r2SCAN run on CaPtIn5 in #123 finished: mean Bader charge (Ca) = 1.29 e, mean Bader charge (Pt) = -1.34 e, mean Bader charge (In) = 0.01 e
r²SCAN+rVV10 run on C4H2ClN3O2 in #33 finished: mean Bader charge (C) = 0.73 e, mean Bader charge (H) = 0.16 e, mean Bader charge (O) = -0.48 e, mean Bader charge (N) = -0.71 e, mean Bader charge (Cl) = -0.16 e
r2SCAN run on ZrNbSb in #62 finished: mean Bader charge (Zr) = 1.25 e, mean Bader charge (Nb) = 0.30 e, mean Bader charge (Sb) = -1.56 e
r²SCAN+rVV10 run on C6H6ONBr in #4 finished: mean Bader charge (C) = 0.27 e, mean Bader charge (H) = 0.16 e, mean Bader charge (O) = -1.19 e, mean Bader charge (N) = -1.31 e, mean Bader charge (Br) = -0.06 e
r2SCAN run on La8CoRuIr2 in #10 finished: mean Bader charge (La) = 1.03 e, mean Bader charge (Co) = -1.79 e, mean Bader charge (Ru) = -2.08 e, mean Bader charge (Ir) = -2.21 e
r2SCAN run on PdHg in #198 finished: mean Bader charge (Pd) = -0.09 e, mean Bader charge (Hg) = 0.09 e
r²SCAN+U+rVV10 run on KCdVCl6 in #9 finished: mean Bader charge (K) = 0.88 e, mean Bader charge (Cd) = 1.23 e, mean Bader charge (V) = 1.80 e, mean Bader charge (Cl) = -0.65 e
r2SCAN run on YTi2Sn in #63 finished: mean Bader charge (Y) = 1.53 e, mean Bader charge (Sn) = -2.16 e